Formula, Symmetry, Functional, Volume [Å³ per atom]
Ta4Ru3B3, P63mc, DFT (PBEsol), 13